AuAlCl4 in C2/m by B3LYP → computed direct band gap 3.351 eV
RuPdSi2 in P21 by optB86b-vdW (remark: doubtful: it includes the strain energy of another functional's geometry) → E_form -0.53 eV atom⁻¹